Simulation summary

2-atom Cu cluster on α-cristobalite SiO2(101) at 4.9 Cl nm⁻², lowest flat-lying form by r2SCAN+rVV10 → min. d(Cu–Cu), intracluster 2.20 angstrom, d_min to surface Cl 2.27 angstrom, Bader net charge on the supported cluster (positive = electron-deficient) 0.04 e, Hirshfeld net spin population N↑ − N↓ of the cluster 0.0 Bohr magnetons, adhesion energy relative to the free cluster frozen in its supported geometry (positive = bound) 1.08 eV
surface decomposition of CH3CHCH2* to CH3CHCH* + H* on the Si termination of tetragonal-phase WSi2(112) by optB88-vdW//rev-vdW-DF2 (remark: the same calculation in rev-vdW-DF2 missed its lab check) → transition-state energy relative to the adsorbed reactant 1.16 eV, transition-state energy relative to the gas-phase reactant -0.16 eV